When InPt3B (R-3m) is calculated with r2SCAN, the bulk modulus is 141 GPa.